First-principles data

We ran LDA on the neutral Va_{C} defect (site 1 of 4) in TiSi5C6 (R3) (48-atom supercell, referenced to the pure elements) (remark: doubtful: it includes the strain energy of another functional's geometry) and found that its formation energy E_f is 2.44 eV.
We ran PET-OMat-S (machine-learned potential) on Co8Pt (I4/mmm) and found that its B0 is 169 GPa.
We ran GGA-PBEsol on the Cu8Se (100) surface (I4/mmm) (film thickness 3.9 Å) and found that its theoretical band gap is 0.00 eV.
When a thin film exposing the (110) face of HfO2 (film thickness ~11 Å) is calculated with HSE, the EA is 1.41 eV.
When the In2MgSe4 (101) surface (I-42m) (film thickness 5.2 Å) is calculated with MACE-MPA-0 (machine-learned potential), the surface energy per unit area is 0.31 J m-2.
When the neutral Va_{Mg} defect (next to 10 Ga and 2 Mg) in Ga13Mg3 (Amm2) (32-atom supercell) is calculated with r²SCAN (remark: doubtful), the D(E) averaged from about 0.4 eV below to about 0.4 eV above EF is 0.387 states/eV per atom.
When the neutral Va_{Pt} defect (site 3 of 3) in NiPt5Ge4 (Amm2) (30-atom supercell) is calculated with r²SCAN, the avg. 1NN radial relaxation around the defect (+ outward, − inward) is -0.065 Å and the maximum host-atom displacement is 0.251 Å.
When the (100) surface of LiNbWO6 (P-421m) (7.0 Å film) is calculated with optPBE-vdW, the theoretical minimum direct energy gap is 2.814 eV.